Within r2SCAN meta-GGA, a Pt(Pd) center (9-fold site) in orthorhombic Pd3Te2 in Cmcm, orthorhombic (8.33% Pt) is found to have a lattice constant a of 3.899 Å, a lattice constant b of 12.77 Å, a lattice constant c of 7.972 Å, a mean distance from the doped site to its 9 nearest neighbours of 2.859 Å and a change in volume per atom of 0.071 %. Sr substituting for Ba in BaPdNiO4 in Imma (1 in 4) was studied in PBEsol+DMFT, where its largest lasting moment of a d shell in the paramagnet equals 1.872 μB and its largest instantaneous moment of a d shell equals 1.913 μB. Within HSE06 hybrid DFT, the (100) surface of BeZn2Te3 in Imm2 (4.2 Å film) is found to have a computed smallest direct gap of 3.340 eV. Within r2SCAN meta-GGA, a neutral V(Cu) center in rhombohedral Li3CuCl4 in R3m, rhombohedral (32-atom cell, from the pure elements) is found to have a defect formation energy of -0.04 eV.